First-principles data

## W2VTiO10 (space group Pmm2)
SevenNet-l3i5 (machine-learned potential) results
remark: doubtful: the cell and its end members may not have kept one structure
mixing enthalpy with respect to Pmm2 TiWO5 and Pmm2 VWO5: -3.778 meV per atom